Simulation summary

Formula; Space group; Functional; Remark; Highest optical phonon frequency at Γ [cm-1]
triclinic AgGaCl3Br; P1; r²SCAN; without LO-TO splitting; 361